Calculated properties

Ni3Si (trinickel silicide) in #221, S(i) defect, under 1 bar each of H2S and H2, if no compound forms by r²SCAN+rVV10 on rescaled r²SCAN geometries (remark: not checked against measurements; the small cell strains the interstitial, raising its energy) -> log10 of the solubility in S atoms per host atom (100 °C) -60.6, log10 of the solubility in S atoms per host atom (400 °C) -34.6, log10 of the solubility in S atoms per host atom (800 °C) -22.4
TaSi2 (tantalum disilicide) in #180, S(i) defect, S takes a site of Si and pushes that atom out, under 1 bar each of H2S and H2, if no compound forms by r²SCAN+rVV10 on rescaled r²SCAN geometries (remark: not checked against measurements) -> log10 of the solubility in S atoms per host atom (100 °C) -73.4, log10 of the solubility in S atoms per host atom (400 °C) -41.8, log10 of the solubility in S atoms per host atom (800 °C) -27.0
AuAl2 (purple plague) in #225, S(i) defect, S takes a site of Au and pushes that atom out, under 1 bar of S2, if no compound forms by PBEsol on rescaled r²SCAN geometries (remark: not checked against measurements; the lowest interstitial has a host atom off its site, which may take a high barrier to reach; in the undisturbed crystal it would dissolve less, bind to vacancies more strongly and perhaps move faster) -> log10 of the solubility in S atoms per host atom (100 °C) -16.2, log10 of the solubility in S atoms per host atom (400 °C) -10.8, log10 of the solubility in S atoms per host atom (800 °C) -8.2
WC in P-6m2, interstitial S, S takes a site of C and pushes that atom out, under 1 bar each of H2S and H2, if no compound forms by r²SCAN+rVV10 on rescaled r²SCAN geometries (remark: not checked against measurements) -> log10 of the solubility in S atoms per host atom (100 °C) -83.4, log10 of the solubility in S atoms per host atom (400 °C) -47.4, log10 of the solubility in S atoms per host atom (800 °C) -30.5